{"formula": "W2Ni2CS", "sg": "Pmn2_1, orthorhombic", "xc": "PBEsol", "remark": "doubtful: it includes the strain energy of another functional's geometry", "energy of formation [eV/atom]": 0.1}
{"formula": "LuYO3", "sg": "P3m1, trigonal", "xc": "SevenNet-l3i5 (machine-learned potential)", "remark": "without LO-TO splitting", "top optical phonon [cm-1]": 502}
{"formula": "Cd7Si", "sg": "P4/mmm, tetragonal", "case": "+1% uniaxial strain along [001]", "xc": "PET-MAD-S 1.6 (machine-learned potential)", "energy relative to the unstrained cell [meV/atom]": 0.335, "uniaxial stress, positive in tension [GPa]": 0.509}
{"formula": "Ga4PAs3", "sg": "Amm2, orthorhombic", "case": "+3% biaxial strain in the (001) plane", "xc": "GFN1-xTB (tight binding)", "volume [Å³/atom]": 24}